Calculated properties

We ran r2SCAN on crystalline W3TiN4/a-Al2O3, with 7 O/nm² at the interface (remark: a learned potential made the glass; this method failed its lab check) and found that its effective work function is 5.546 eV.
We ran r2SCAN on MoSc/a-Al2O3 (remark: a learned potential made the glass; this method failed a lab check: effective work function on HfO₂) and found that its effective work function is 3.544 eV.
We ran r2SCAN on crystalline Ti3HfN4/a-Al2O3 (remark: a learned potential made the glass; this method failed its lab check) and found that its effective work function is 3.058 eV.
When crystalline Pt3Ta/a-ZrO2 is calculated with r2SCAN (remark: a learned potential made the glass; this method failed its lab check), the effective work function is 4.485 eV.
When crystalline Ir3Hf on amorphous ZrO2 with 4.5 O/nm² between them is calculated with r2SCAN (remark: a learned potential made the glass; this method failed its lab check), the effective work function is 4.673 eV.
When crystalline Mo3TiC4/a-Al2O3, with 4.5 O/nm² at the interface is calculated with r2SCAN (remark: a learned potential made the glass; this method failed its lab check), the effective work function is 4.255 eV.
We ran r2SCAN on crystalline Mo3Nb on amorphous HfO2 with 2 O/nm² between them (remark: a learned potential made the glass; this method failed its lab check) and found that its effective work function is 4.093 eV.
When crystalline Hf3NbN4/a-HfSiO4 is calculated with r2SCAN (remark: a learned potential made the glass; this method failed its lab check), the effective work function is 4.855 eV.
We ran r2SCAN on largely disordered AlNi/a-ZrO2, with 4.5 O/nm² at the interface (remark: a learned potential made the glass; this method failed its lab check) and found that its effective work function is 3.886 eV.
When Ir3Sn/a-ZrO2 is calculated with r2SCAN (remark: a learned potential made the glass; this method failed a lab check: effective work function on HfO₂), the effective work function is 4.493 eV.
We ran r2SCAN on crystalline W3MoC4 on amorphous HfO2 with 2 O/nm² between them (remark: a learned potential made the glass; this method failed its lab check) and found that its effective work function is 4.728 eV.
When crystalline Hf3VN4/a-Al2O3 is calculated with r2SCAN (remark: a learned potential made the glass; this method failed its lab check), the effective work function is 4.924 eV.
When Al3Ru/a-SiO2 is calculated with r2SCAN (remark: a learned potential made the glass), the effective work function is 3.881 eV, the work function of the parted electrode is 4.124 eV and the unrelaxed work of separation is 0.717 J/m².
When crystalline Ir on amorphous HfO2 with 7 O/nm² between them is calculated with r2SCAN (remark: a learned potential made the glass; this method failed its lab check), the effective work function is 6.111 eV.
We ran r2SCAN on crystalline W3Ni/a-ZrO2 (remark: a learned potential made the glass; this method failed its lab check) and found that its effective work function is 4.175 eV.
When CoZr/a-SiO2 is calculated with r2SCAN (remark: a learned potential made the glass), the effective work function is 3.425 eV and the work function of the parted electrode is 3.179 eV.